Computed values

According to r²SCAN, Hf₇B₆CN₂ (space group Cmmm) has an absorption of a small sphere in water (400 to 700 nm) of 14 μm²/μm³ and an absorption of a small sphere in water (700 to 1350 nm) of 6.4 μm²/μm³.
At the r²SCAN level, U2Co3Al (space group P63/mmc) shows an electrons per atom (filled shells, U 6d) of 3.2, a band centre from the Fermi level (filled shells, U 6d) of -2.84 eV, an electrons per atom (filled shells, U 5f) of 2.9, a band centre from the Fermi level (filled shells, U 5f) of -1.12 eV, an electrons per atom (filled shells, Co 3d) of 7.8 and a band centre from the Fermi level (filled shells, Co 3d) of -1.94 eV.
At the r2SCAN+rVV10 level, rubidium lithium cerium telluride (Rb₄LiCe₃Te₈) (space group R-3m) shows a nearest neighbours (Ce–Te) of 3.11 Å, a nearest neighbours (Li–Te) of 3.15 Å and a nearest neighbours (Rb–Te) of 3.61 Å.
At the r²SCAN level, MnPd5Sn (space group P4/mmm) shows a unscreened plasma energy of free electrons of 5.39 eV, a least unscreened plasma energy over polarisations of 5.18 eV, a lowest plasmon of 9.09 eV, a plasmonic quality −ε1/ε2 at 633 nm of 0.10, a sunlight absorbed by an opaque piece of 39 % and a daylight through a 10 nm film of 19 %.
According to r²SCAN, Ba2RhRuO6 (space group C2/m) has an effective density of valence states at 300 K of 4e+19 per cm³, a distance to the next valence band of its spin of 0.00 eV and a distance to the valence top of the other spin of 0.17 eV.
At the r²SCAN level, Cu2ZrSb2O4Se2 (space group I4/mmm) shows a colour CIELAB (L*) of 66, a colour CIELAB (a*) of 4, a colour CIELAB (b*) of 4 and a colour CIELAB (C*) of 5.
At the r²SCAN level, LaMgAg2In2 (space group P-3m1) shows a formation energy of -0.37 eV per atom.
According to r²SCAN, titanium niobium carbide (TiNb₅C₆) (space group C2/m) has a plasma frequency of 6.20 eV, a rms Fermi velocity of 6.98 ×10⁵ m/s, a resistivity times mean free path of 9.23 ×10⁻¹⁶ Ω m², a lowest plasma frequency of 5.81 eV, a highest plasma frequency of 6.40 eV and a resistivity times mean free path along best axis of 8.69 ×10⁻¹⁶ Ω m².